* RhPt3 in I4/mmm, Fe_Rh center, 1/8 substitution: DFT-HSE06 (remark: doubtful) energy of substitution -4.4 eV